formula	space group	system	theory	EA [eV]
NaP$_{15}$	P-1	(1-11) surface, terminated by 3 P, with 3 P and 3 P beneath, from the bulk band edges	r2SCAN+rVV10	4.06
Be$_{2}$Ge$_{2}$AsP$_{3}$	C2	(11-1) surface, BeP-terminated, with GeP beneath, from the bulk band edges	HSE06 hybrid DFT	4.13
rhombohedral lanthanum nickel manganite	R-3	(10-14) surface, terminated by 2 O, with La$_{2}$NiMnO$_{2}$ beneath, from the bulk band edges	HSE06 hybrid DFT	3.85
Zn2ScSbO6	R3	(11-20) surface, ending in 2 O over O, from the bulk band edges	r2SCAN meta-GGA	4.12
Ba(ClO$_{4}$)$_{2}$·3H$_{2}$O	P6$_{3}$/m	(0001) surface, O-terminated, with 3 O beneath, from the bulk band edges	HSE06 hybrid DFT	1.37
rock-salt cesium fluoride	Fm-3m	(110) surface, terminated by a half-occupied layer of CsF, with CsF beneath, from the bulk band edges	HSE06 hybrid DFT	-0.49
La$_{3}$AgSiS$_{7}$	P6$_{3}$	(10-10) surface, terminated by a half-occupied layer of Ag, with S beneath, from the bulk band edges	r2SCAN meta-GGA	2.84
BeZnSi$_{2}$P$_{4}$	I-4	(001) surface, terminated by a half-occupied layer of P, with ZnSi beneath, from the bulk band edges	r2SCAN meta-GGA	4.38
AsSe2	C2/m	(110) surface, ending in As over Se, from the bulk band edges	HSE06 hybrid DFT	4.29
stannite-type Cu$_{2}$ZnSiTe$_{4}$	-	(101) surface, terminated by a half-occupied layer of Zn, with Te beneath, from the bulk band edges	HSE06 hybrid DFT	4.19
SrZnTeO$_{5}$	C2/c	(110) surface, SrO-terminated, with Zn beneath, from the bulk band edges	r2SCAN meta-GGA	3.42
Ag$_{2}$Cr$_{2}$GeS$_{6}$	C2/m	(001) surface, terminated by a half-occupied layer of Ag, with 3 S beneath, from the bulk band edges	HSE06 hybrid DFT	2.54